According to PET-OMat-S+D3(BJ) (machine-learned potential), ScInGaN3 [No. 156] has a volume per atom of 11 Å³ per atom.
At the r2SCAN+rVV10 level, a Hg substitutional on Sb in ScGeSbTe4 [No. 160] (site fraction 1/4) (remark: doubtful) shows an average distance from the dopant site to its 6 nearest neighbors of 3.139 Å.
At the HSE level, the (100) surface of Ga3PSb2 [No. 119] (8.5-Å-thick slab) shows an IP of 5.0 eV.
At the r²SCAN level, Ti4AuZn [No. 12] shows a calculated E_gap of 0.0 eV.
According to GGA-PBEsol, AlBN2 [No. 160] has a formation energy of -1.0 eV/atom.
According to LDA, ordered AlP0.25As0.75 [No. 25] (remark: doubtful: it includes the strain energy of another functional's geometry) has a formation energy of -0.5 eV/atom.
According to PBEsol+D3(BJ), a Te substitutional on P in ZnSnP2 [No. 115] (site fraction 1/16) (remark: doubtful: it includes the strain energy of another functional's geometry) has a substitution energy E_sub of 0.9 eV.
At the PET-OMAD-S (machine-learned potential) level, the (11-20) surface of δ-WN [P-6m2] (7.2 Å film) shows a surface energy σ of 1.9 J/m2.
According to r²SCAN, Hf substituting for Zr in ZrAl3 [C2/m] (1 in 8) has a substitution energy E_sub of 0.4 eV.
At the r2SCAN+rVV10 level, the (11-20) surface of In2SiS [No. 160] (4.3-Å-thick slab) shows an IP of 5.4 eV.
According to r²SCAN, LuScY2O6 [No. 8] has an average distance d_avg from Lu to the 4 nearest atoms of 2.164 Å.
According to GGA-PBEsol, In3P2Sb [No. 44] has a volume per atom of 28 Å³ per atom.